Simulation summary

At the DFT (r2SCAN) level, an O atom (bonded to 1 In and 3 Zn; 2.87 Å from the defect) at an O vacancy holding one H (charge +1; as H on metal; the missing O was bonded to 2 In and 1 Zn; nearest metals Zn at 2.0 Å, In at 2.1 Å, In at 2.5 Å, Zn at 2.8 Å and Zn at 3.2 Å) in amorphous In-Zn oxide (In:Zn = 1:5) (remark: such values missed their lab check; a learned potential made the glass) shows a ¹⁷O quadrupolar coupling constant C_Q of -2.12 MHz and an asymmetry parameter of the nuclear quadrupole interaction of 0.05. At the DFT (r2SCAN) level, an O atom (bonded to 2 In, 1 Ga and 1 Zn; 3.48 Å from the defect) at an O vacancy (charge 0; the missing O was bonded to 1 In and 2 Ga; nearest metals In at 1.4 Å, Ga at 1.8 Å, Ga at 2.3 Å, In at 3.5 Å and In at 3.5 Å) in non-crystalline In–Ga–Zn oxide with [In]:[Ga]:[Zn] = 3:1:1 (remark: such values missed their lab check; a learned potential made the glass; it may ionize in a larger cell) shows a ¹⁷O quadrupolar coupling constant C_Q of 3.16 MHz and an asymmetry parameter of the nuclear quadrupole interaction of 0.68. According to DFT (r2SCAN), an O atom (bonded to 3 In and 1 Zn; to 4 In without the defect; 2.57 Å from the defect) at interstitial H (charge -1; as H on metal; nearest metals In at 1.8 Å, In at 2.3 Å, In at 2.5 Å, In at 3.1 Å and In at 3.1 Å) in amorphous In-Zn mixed oxide with a molar In-to-Zn ratio of 5:1 (remark: such values missed their lab check; a learned potential made the glass; usually not the lowest form at this charge; includes a lasting rearrangement of the glass; the sign means little, as η is near 1) has a ¹⁷O quadrupolar coupling constant C_Q of 3.35 MHz and an asymmetry parameter of the nuclear quadrupole interaction of 0.97. According to LAK on r2SCAN geometries, an O atom (bonded to 3 In; 3.63 Å from the defect) at an O vacancy (charge +2; the missing O was bonded to 3 In and 1 Ga; nearest metals In at 2.0 Å, In at 2.0 Å, Ga at 2.2 Å, In at 2.6 Å and Ga at 3.7 Å) in amorphous In-Ga mixed oxide with a molar In-to-Ga ratio of 3:1 (remark: such values missed their lab check; a learned potential made the glass; the sign means little, as η is near 1) has a ¹⁷O quadrupolar coupling constant C_Q of -2.89 MHz. According to DFT (r2SCAN), an O atom (bonded to 1 In and 3 Zn; 3.44 Å from the defect) at an O vacancy holding two H (charge +2; as one H on metal and a hydroxyl; the missing O was bonded to 1 In and 3 Zn; nearest metals In at 1.9 Å, Zn at 2.2 Å, Zn at 2.2 Å, Zn at 2.3 Å and In at 3.3 Å) in amorphous In-Zn mixed oxide with a molar In-to-Zn ratio of 1:3 (remark: such values missed their lab check; a learned potential made the glass) has a ¹⁷O quadrupolar coupling constant C_Q of -2.85 MHz and an asymmetry parameter of the nuclear quadrupole interaction of 0.57. At the DFT (r2SCAN) level, an O atom (bonded to 1 In, 1 Ga and 2 Zn; 2.55 Å from the defect) at an O vacancy (charge 0; the missing O was bonded to 2 Ga and 1 Zn; nearest metals Ga at 1.5 Å, Ga at 1.5 Å, Zn at 2.0 Å, Ga at 2.9 Å and Zn at 3.5 Å) in non-crystalline In–Ga–Zn oxide with [In]:[Ga]:[Zn] = 1:3:2 (remark: such values missed their lab check; a learned potential made the glass) shows a ¹⁷O quadrupolar coupling constant C_Q of -1.75 MHz and an asymmetry parameter of the nuclear quadrupole interaction of 0.32. At the HSE06 on r2SCAN geometries level, an O atom (neighbours In at 2.08 Å (which has 5 O), In at 2.12 Å (5 O), In at 2.18 Å (5 O), In at 2.61 Å (6 O); 2.58 Å from the defect) at interstitial H (charge -1; as H on metal; nearest metals In at 1.9 Å, In at 1.9 Å, Ga at 2.3 Å, In at 3.2 Å and Ga at 3.3 Å) in amorphous In-Ga mixed oxide with a molar In-to-Ga ratio of 2:1 (remark: such values missed their lab check; a learned potential made the glass; usually not the lowest form at this charge) shows a ¹⁷O quadrupolar coupling constant C_Q of 3.87 MHz and an asymmetry parameter of the nuclear quadrupole interaction of 0.65. According to HSE06 on r2SCAN geometries, an O atom (bonded to 3 In; 2.62 Å from the defect) at an O vacancy with one H 3.4 Å away (charge -1; as H on metal; the missing O was bonded to 2 In, 1 Ga and 1 Zn; the metals nearest to the vacant site are In at 1.5 Å, In at 1.8 Å, In at 2.6 Å, In at 2.8 Å and Ga at 3.4 Å) in non-crystalline In–Ga–Zn oxide with [In]:[Ga]:[Zn] = 2:3:1 (remark: such values missed their lab check; a learned potential made the glass; metals trap two of the electrons, and in HSE06 such forms are almost never as stable as charge +1) has a ¹⁷O quadrupolar coupling constant C_Q of 5.77 MHz. According to DFT (r2SCAN), an O atom (bonded to 4 In at 2.21 to 2.38 Å) in amorphous In₂O₃ (pristine structure from quench run 6) (remark: such values missed their lab check; a learned potential made the glass) has a ¹⁷O quadrupolar coupling constant C_Q of 2.91 MHz and an asymmetry parameter of the nuclear quadrupole interaction of 0.49. According to DFT (r2SCAN), an O atom (bonded to 2 Ga and 1 Zn; 3.05 Å from the defect) at an O vacancy (charge 0; the missing O was bonded to 1 Ga and 3 Zn; nearest metals Zn at 1.6 Å, Zn at 1.6 Å, Zn at 1.9 Å, Ga at 2.2 Å and Ga at 3.2 Å) in amorphous Ga-Zn oxide (Ga:Zn = 1:1) (remark: such values missed their lab check; a learned potential made the glass) has a ¹⁷O quadrupolar coupling constant C_Q of 5.02 MHz and an asymmetry parameter of the nuclear quadrupole interaction of 0.72. According to DFT (r2SCAN), an O atom (bonded to 1 Ga and 2 Zn; 3.48 Å from the defect) at an O vacancy holding one H (charge +1; as H on metal; the missing O was bonded to 2 Ga and 2 Zn; nearest metals Ga at 2.2 Å, Zn at 2.4 Å, Ga at 2.4 Å, Zn at 2.6 Å and Ga at 3.5 Å) in amorphous Ga-Zn oxide (Ga:Zn = 2:1) (remark: such values missed their lab check; a learned potential made the glass) has a ¹⁷O quadrupolar coupling constant C_Q of 5.25 MHz and an asymmetry parameter of the nuclear quadrupole interaction of 0.84. At the HSE06 on r2SCAN geometries level, an O atom (bonded to 2 Ga and 1 Zn; 3.40 Å from the defect) at an O vacancy (charge +2; the missing O was bonded to 1 Ga and 3 Zn; nearest metals Zn at 2.5 Å, Zn at 2.7 Å, Zn at 2.8 Å, Zn at 2.9 Å and Ga at 3.0 Å) in amorphous Ga-Zn mixed oxide with a molar Ga-to-Zn ratio of 1:2 (remark: such values missed their lab check; a learned potential made the glass; includes a lasting rearrangement of the glass) shows a ¹⁷O quadrupolar coupling constant C_Q of 4.73 MHz. At the LAK on r2SCAN geometries level, an O atom (bonded to 1 Ga and 2 Zn; to 2 Ga and 2 Zn without the defect; 2.74 Å from the defect) at an O vacancy holding one H (charge -1; as H on metal; the missing O was bonded to 1 In, 2 Ga and 1 Zn; nearest metals Ga at 1.6 Å, Ga at 1.6 Å, Zn at 2.1 Å, In at 2.1 Å and In at 3.7 Å) in non-crystalline In–Ga–Zn oxide with [In]:[Ga]:[Zn] = 2:1:1 (remark: such values missed their lab check; a learned potential made the glass; it may ionize in a larger cell; metals trap two of the electrons, and in HSE06 such forms are almost never as stable as charge +1) shows a ¹⁷O quadrupolar coupling constant C_Q of -3.89 MHz. At the LAK on r2SCAN geometries level, an O atom (bonded to 2 Ga and 1 Zn; 2.98 Å from the defect) at interstitial H (charge -1; as a hydroxyl; nearest metals Ga at 2.4 Å, Ga at 2.5 Å, Ga at 2.6 Å, Ga at 3.1 Å and Ga at 3.2 Å) in amorphous Ga-Zn oxide (Ga:Zn = 5:1) (remark: such values missed their lab check; a learned potential made the glass; metals trap two of the electrons; includes a lasting rearrangement of the glass) shows a ¹⁷O quadrupolar coupling constant C_Q of 4.52 MHz. According to DFT (r2SCAN), an O atom (bonded to 3 In and 1 Zn; 2.80 Å from the defect) at an O vacancy with two H 4.1 and 4.2 Å away (charge 0; as two H on metals; the missing O was bonded to 4 In; the metals nearest to the vacant site are In at 2.3 Å, In at 2.6 Å, In at 2.6 Å, In at 2.8 Å and Zn at 3.0 Å) in amorphous In-Zn oxide (In:Zn = 1:2) (remark: such values missed their lab check; a learned potential made the glass) has a ¹⁷O quadrupolar coupling constant C_Q of 2.35 MHz and an asymmetry parameter of the nuclear quadrupole interaction of 0.44. According to DFT (r2SCAN), an O atom (bonded to 1 In, 1 Ga and 1 Zn; to 2 In, 1 Ga and 1 Zn without the defect; 3.42 Å from the defect) at interstitial H (charge -1; as H on metal; nearest metals Zn at 1.6 Å, Zn at 1.8 Å, Zn at 3.0 Å, Zn at 3.6 Å and Ga at 3.7 Å) in amorphous In-Ga-Zn oxide (In:Ga:Zn = 3:1:2) (remark: such values missed their lab check; a learned potential made the glass; usually not the lowest form at this charge; includes a lasting rearrangement of the glass) has a ¹⁷O quadrupolar coupling constant C_Q of 3.32 MHz and an asymmetry parameter of the nuclear quadrupole interaction of 0.74. At the LAK on r2SCAN geometries level, an O atom (bonded to 2 In and 1 Ga; 2.78 Å from the defect) at an O vacancy holding one H (charge +1; as H on metal; the missing O was bonded to 1 In and 2 Ga; nearest metals Ga at 1.9 Å, Ga at 2.1 Å, In at 2.2 Å, Ga at 3.6 Å and Ga at 3.6 Å) in amorphous In-Ga oxide (In:Ga = 1:5) (remark: such values missed their lab check; a learned potential made the glass) shows a ¹⁷O quadrupolar coupling constant C_Q of -5.23 MHz. At the LAK on r2SCAN geometries level, an O atom (bonded to 3 In and 1 Ga; 3.56 Å from the defect) at an O vacancy (charge 0; the missing O was bonded to 1 In, 1 Ga and 1 Zn; nearest metals Zn at 2.1 Å, In at 2.3 Å, Ga at 2.5 Å, Ga at 2.6 Å and Zn at 3.2 Å) in non-crystalline In–Ga–Zn oxide with [In]:[Ga]:[Zn] = 3:2:1 (remark: such values missed their lab check; a learned potential made the glass) shows a ¹⁷O quadrupolar coupling constant C_Q of -2.64 MHz. At the LAK on r2SCAN geometries level, an O atom (bonded to 3 Ga; 3.26 Å from the defect) at interstitial H (charge -1; as H on metal; nearest metals Ga at 1.6 Å, Ga at 2.3 Å, Ga at 3.0 Å, Ga at 3.1 Å and Ga at 3.2 Å) in amorphous Ga₂O₃ (remark: such values missed their lab check; a learned potential made the glass; usually not the lowest form at this charge) shows a ¹⁷O quadrupolar coupling constant C_Q of 5.72 MHz. At the HSE06 on r2SCAN geometries level, an O atom (bonded to 1 In, 1 Ga and 2 Zn; 2.89 Å from the defect) at an O vacancy holding one H (charge -1; as H on metal; the missing O was bonded to 1 In, 1 Ga and 2 Zn; nearest metals Ga at 1.5 Å, Zn at 1.9 Å, In at 2.0 Å, Zn at 2.7 Å and Zn at 2.8 Å) in non-crystalline In–Ga–Zn oxide with [In]:[Ga]:[Zn] = 5:1:6 (remark: such values missed their lab check; a learned potential made the glass; it may ionize in a larger cell; metals trap two of the electrons, and in HSE06 such forms are almost never as stable as charge +1) shows a ¹⁷O quadrupolar coupling constant C_Q of 4.49 MHz. According to DFT (r2SCAN), an O atom (bonded to 1 In and 2 Ga; 3.57 Å from the defect) at an O vacancy holding one H (charge -1; as H on metal; the missing O was bonded to 1 In, 1 Ga and 1 Zn; nearest metals In at 1.6 Å, Zn at 1.9 Å, Ga at 2.1 Å, Ga at 3.1 Å and Ga at 3.3 Å) in non-crystalline In–Ga–Zn oxide with [In]:[Ga]:[Zn] = 1:2:1 (remark: such values missed their lab check; a learned potential made the glass; it may ionize in a larger cell; metals trap two of the electrons, and in HSE06 such forms are almost never as stable as charge +1; includes a lasting rearrangement of the glass) has a ¹⁷O quadrupolar coupling constant C_Q of 4.95 MHz and an asymmetry parameter of the nuclear quadrupole interaction of 0.10. According to LAK on r2SCAN geometries, an O atom (bonded to 2 In, 1 Ga and 1 Zn; 2.83 Å from the defect) at an O vacancy holding one H (charge +1; as H on metal; the missing O was bonded to 3 In; nearest metals In at 2.1 Å, In at 2.2 Å, In at 2.9 Å, In at 3.7 Å and In at 3.7 Å) in non-crystalline In–Ga–Zn oxide with [In]:[Ga]:[Zn] = 4:1:1 (remark: such values missed their lab check; a learned potential made the glass) has a ¹⁷O quadrupolar coupling constant C_Q of 2.54 MHz. At the LAK on r2SCAN geometries level, an O atom (bonded to 1 In and 2 Ga; 2.65 Å from the defect) at an O vacancy holding two H (charge 0; as two H on metals; the missing O was bonded to 3 Ga; nearest metals Ga at 1.9 Å, Ga at 2.3 Å, Ga at 2.7 Å, Ga at 3.0 Å and Ga at 3.3 Å) in amorphous In-Ga mixed oxide with a molar In-to-Ga ratio of 1:2 (remark: such values missed their lab check; a learned potential made the glass; includes a lasting rearrangement of the glass) shows a ¹⁷O quadrupolar coupling constant C_Q of 5.34 MHz. At the HSE06 on r2SCAN geometries level, an O atom (bonded to 3 In and 1 Ga; 3.09 Å from the defect) at an O vacancy (charge 0; the missing O was bonded to 2 In and 1 Ga; nearest metals Ga at 1.5 Å, In at 1.6 Å, In at 2.3 Å, In at 3.2 Å and In at 3.5 Å) in amorphous In-Ga-Zn oxide (In:Ga:Zn = 10:1:1) (remark: such values missed their lab check; a learned potential made the glass) shows a ¹⁷O quadrupolar coupling constant C_Q of -3.69 MHz. At the HSE06 on r2SCAN geometries level, an O atom (bonded to 4 Zn; 3.49 Å from the defect) at interstitial H (charge +1; as a hydroxyl; nearest metals Ga at 2.5 Å, Zn at 2.6 Å, Zn at 2.9 Å, Zn at 2.9 Å and Zn at 3.0 Å) in amorphous Ga-Zn mixed oxide with a molar Ga-to-Zn ratio of 1:5 (remark: such values missed their lab check; a learned potential made the glass) shows a ¹⁷O quadrupolar coupling constant C_Q of 2.14 MHz. At the HSE06 on r2SCAN geometries level, an O atom (bonded to 1 In, 1 Ga and 1 Zn; 3.14 Å from the defect) at an O vacancy holding one H (charge +1; as H on metal; the missing O was bonded to 2 In and 1 Ga; nearest metals Ga at 1.7 Å, In at 2.2 Å, In at 2.3 Å, Ga at 3.0 Å and Zn at 3.1 Å) in low-density amorphous InGaZnO₄ (4.75 g/cm³) (remark: such values missed their lab check; a learned potential made the glass) shows a ¹⁷O quadrupolar coupling constant C_Q of -3.93 MHz. According to DFT (r2SCAN), an O atom (bonded to 2 In and 2 Zn; 2.43 Å from the defect) at an O vacancy (charge +2; the missing O was bonded to 2 In and 2 Zn; nearest metals In at 2.1 Å, In at 2.2 Å, Zn at 2.4 Å, Zn at 2.7 Å and Zn at 3.3 Å) in amorphous In-Zn mixed oxide with a molar In-to-Zn ratio of 1:1 (remark: such values missed their lab check; a learned potential made the glass) has a ¹⁷O quadrupolar coupling constant C_Q of 2.27 MHz and an asymmetry parameter of the nuclear quadrupole interaction of 0.84. According to HSE06 on r2SCAN geometries, an O atom (bonded to 1 In and 2 Zn; to 2 In and 2 Zn without the defect; 3.45 Å from the defect) at an O vacancy with one H 3.7 Å away (charge -1; as H on metal; the missing O was bonded to 1 In and 2 Zn; the metals nearest to the vacant site are Zn at 1.7 Å, In at 1.8 Å, Zn at 1.8 Å, Zn at 3.0 Å and In at 3.4 Å) in amorphous In-Zn mixed oxide with a molar In-to-Zn ratio of 2:1 (remark: such values missed their lab check; a learned potential made the glass; it may ionize in a larger cell; metals trap two of the electrons, and in HSE06 such forms are almost never as stable as charge +1) has a ¹⁷O quadrupolar coupling constant C_Q of 5.62 MHz. At the DFT (r2SCAN) level, an O atom (bonded to 2 Ga and 2 Zn; 3.85 Å from the defect) at interstitial H (charge -1; as a hydroxyl; nearest metals Zn at 2.3 Å, Zn at 2.5 Å, Zn at 2.5 Å, Zn at 2.6 Å and Ga at 2.9 Å) in non-crystalline In–Ga–Zn oxide with [In]:[Ga]:[Zn] = 1:1:4 (remark: such values missed their lab check; a learned potential made the glass; it may ionize in a larger cell; metals trap two of the electrons, and in HSE06 such forms are almost never as stable as charge +1; includes a lasting rearrangement of the glass; the sign means little, as η is near 1) shows a ¹⁷O quadrupolar coupling constant C_Q of 2.26 MHz and an asymmetry parameter of the nuclear quadrupole interaction of 0.90. According to LAK on r2SCAN geometries, an O atom (bonded to 2 Ga and 1 Zn; 3.09 Å from the defect) at an O vacancy holding one H (charge +1; as H on metal; the missing O was bonded to 1 In, 1 Ga and 1 Zn; nearest metals Ga at 1.9 Å, In at 2.2 Å, Zn at 2.2 Å, Ga at 3.4 Å and Ga at 3.6 Å) in non-crystalline In–Ga–Zn oxide with [In]:[Ga]:[Zn] = 1:4:1 (remark: such values missed their lab check; a learned potential made the glass) has a ¹⁷O quadrupolar coupling constant C_Q of 5.74 MHz. According to HSE06 on r2SCAN geometries, an O atom (bonded to 2 In and 1 Zn at 1.97 to 2.09 Å) in non-crystalline In–Ga–Zn oxide with [In]:[Ga]:[Zn] = 2:1:2 (pristine structure from quench run 6) (remark: such values missed their lab check; a learned potential made the glass) has a ¹⁷O quadrupolar coupling constant C_Q of 4.48 MHz.